Calculated properties

Boltzmann equation in the hybrid HSE06 predicts that rhombohedral Ti2V(PO4)3 (space group R3c) (temperature: 300) (remark: without scattering by spins, k-mesh untested) has a direction-averaged lattice thermal conductivity κ_lat at room temperature from the HSE06 phonon BTE of 5.45 W m-1 K-1, a phonon thermal conductivity κph in the direction where it is lowest, from the Boltzmann equation with HSE06 at room temperature of 5.04 W m-1 K-1 and a ratio of maximum to minimum directional lattice thermal conductivity at room temperature from the Boltzmann transport equation with HSE06 of 1.12.
r2SCAN gives orthorhombic Pa2Pt (space group Fmmm) a mean atomic volume of 23 Å^3/atom.
r2SCAN gives a tetragonal BeCdGe2As4(103) slab (space group I-4) (remark: may be polar) an E_surf of 0.7 J m⁻².
r2SCAN gives La3ZrO (space group Pm-3m) a relative spread of the superconducting gap over the Fermi surface (r2SCAN, with any SOC correction) of 56 %, a clean-limit London penetration depth (r2SCAN, with any spin-orbit correction) of 66 nm, a ξ_clean (r²SCAN, incl. spin-orbit coupling correction, if any) of 119 nm, a product λ⟨ω²⟩ of EPC constant and mean square phonon frequency in r2SCAN, with any SOC correction of 94 meV², a r2SCAN logarithmically averaged phonon energy ħω_log, with the spin-orbit coupling correction if any of 9.9 meV and a μ₀H_c(0 K) of 32 mT.
r²SCANh gives monoclinic BaGe2O5 (space group C2/c) a calculated Eg of 3.9 eV.
r2SCAN gives a tetragonal AgZn2BO4(102) slab (space group I-42m) an ionisation energy of 5.8 eV.
an independent-particle absorption spectrum (r²SCAN, shifted to HSE06's gap) predicts that tetragonal MgGa2SnN4 (space group I-42m) (gap: HSE06, wavelength: 532, thickness: 500) has a calculated absorption onset relative to the band gap of 0.02 eV, an index of refraction n for 532 nm light of 2.49 and a birefringence (λ = 532 nm) of 0.000.
r2SCAN gives rhombohedral Li3FeF6 (space group R-3) a calculated density of 3.06 g/cc, an energy relative to competing phases of 17 meV per atom and a crystal binding energy relative to isolated atoms of 4.41 eV atom⁻¹.
r2SCAN gives AgCuZnSiTe4 (space group I-4) an E_f of -0.2 eV atom⁻¹.
r2SCAN gives LaPr3Al4O12 (space group R32) a shear modulus of 119 GPa and a Young modulus of 299 GPa.
HSE06 gives cubic Cd2Ta2O7 (space group Fd-3m) a static εr of 135.
Boltzmann equation in the hybrid HSE06, with S's mass set to 127.6 gives tetragonal MgBeS2 (space group I-42d) (temperature: 300, grain: 20, mass of: S, mass: 127.6) an average lattice thermal conductivity at room temperature for a grain size of 20 nm (BTE, HSE06, atomic mass of one element changed) of 4.75 W m-1 K-1.